Computed values

Task: estimate the r²SCAN+rVV10 result for the cesium protactinium sulfide Cs3PaS8 [I-42m].
Answer: average volume per atom 31.6 A^3/atom

Task: estimate the r2SCAN result for the sodium protactinium fluoride NaPaF6 [Fm-3m].
Answer: average volume per atom 21.0 A^3/atom

Task: estimate the r2SCAN result for Ba2PbTeO6 [C2/m].
Answer: average volume per atom 16.2 A^3/atom

Task: estimate the r2SCAN result for the tantalum nickel nitride Ta4Ni2N [Fd-3m].
Answer: average volume per atom 13.7 A^3/atom

Task: estimate the r2SCAN result for LaIr2GaSi [P4/nmm].
Answer: average volume per atom 18.1 A^3/atom

Task: estimate the r2SCAN result for Sr4CuAg3 intermetallic [Pmm2].
Answer: average volume per atom 30.8 A^3/atom

Q: What does r²SCAN+U give for TlNpVCl6 [P-31c]?
A: The average volume per atom is 31.5 A^3/atom.

Q: What does r2SCAN give for Ti2Rh5Ir intermetallic [Pbam]?
A: The average volume per atom is 14.0 A^3/atom.